{"compound": "O diffusion along the Σ9 (221)[1-10] symmetric tilt grain boundary in bcc Mo", "method": "r2SCAN", "remark": "this method missed its lab check", "activation energy including any defect formation (along [1-10]) [eV]": 1.39, "activation energy including any defect formation (along [11-4]) [eV]": 1.87}
{"compound": "amorphous SiO2 surface model (OH coverage = 4.1 nm⁻²)", "system": "band of the bend of OH bonded to Si (the 3rd highest in wavenumber of 3 such; one mode per cell) at the reacting site before the step O-H* + O-Si(nPr)Cl2* → (O)2Si(nPr)Cl* + HCl (earlier: Si(nPr)Cl3 binds at O-H and loses Cl as HCl), slab model with a cell area of 1.5 nm²", "method": "r2SCAN+rVV10", "remark": "one small patch, and a learned potential made the glass", "share of the named motion in the band [%]": 71}
{"compound": "β-Si3N4(0001) with NH2 at 6.0 × 10¹⁴ cm⁻² and NH at 6.0 × 10¹⁴ cm⁻²", "system": "reaction N-SiH2(NEt2)* + NH3 + NH3 → N-SiH2(NH2)* + HNEt2 + NH3 (co-reactant's ligand exchange; following N-H* + SiH2(NEt2)2 → N-SiH2(NEt2)* + HNEt2; the grafted Si is bonded to one NH of the surface), computational cell spanning 1.50 nm^2", "method": "RPBE//r2SCAN+rVV10", "remark": "r2SCAN+rVV10 missed its lab check on barriers", "activation barrier (from the adsorbed state) [eV]": 1.49, "transition-state energy (relative to the separated reactants) [eV]": 1.33, "reverse barrier (from the adsorbed products) [eV]": 1.54}
{"compound": "an O vacancy near the interface of amorphous La2O3 on amorphous HfO2", "system": "5.7 Å into the amorphous La2O3 from interface 1, at a site bonded to 4 La, Fermi level at the VBM of amorphous La2O3, against O2 molecules", "method": "HISS", "remark": "one site in one model; not checked against measurements", "formation energy (charge 0) [eV]": 6.54}
{"compound": "O-site F dopant in amorphous InGaZnO (In/Ga/Zn = 1/3/6)", "system": "O site originally coordinated by Ga (1.79 Å) and two Zn (1.90 and 2.00 Å)", "method": "HSE06 (relaxed in HSE06)", "remark": "a learned potential made the glass; not checked against measurements; one site in one model; may include the glass's own relaxation; a lower form of another sort isn't counted", "Fermi level, counted upwards from the conduction band minimum, at which the ion takes two electrons and parts into a neutral O vacancy and a distant ion (charge +1) [eV]": 0.08}
{"compound": "gas-phase reaction HfI3 → HfI2 + I", "method": "rev-vdW-DF2//PBE0-D3(BJ)", "remark": "not checked against measurements", "reaction enthalpy at 298 K [kJ/mol]": 352.6}
{"compound": "gas-phase ligand exchange Ir(EtCp)(CO)2 + AlCl3 → IrCl(CO)2 + Al(EtCp)Cl2", "method": "PW6B95-D3(BJ)//ωB97X-D3(BJ)", "remark": "not checked against measurements", "transition-state enthalpy at 298 K (relative to the separated reactants, singlet path, step 2 of 2) [kJ/mol]": 19.9}
{"compound": "rhodium aluminide", "space_group": "Pm-3m, #221", "system": "Ag in solid solution, element-rich limits at μ_i = μ_i(pure element) or where a vacancy formation energy reaches zero, other compounds neglected", "method": "PBEsol on r2SCAN geometries", "remark": "the same calculation in r2SCAN missed its lab check; this route is in doubt", "equilibrium activation energy of diffusion by Rh vacancies, from its most stable site (Rh-rich) [eV]": 7.82, "equilibrium activation energy of diffusion by Rh vacancies, from its most stable site (Al-rich) [eV]": 3.29}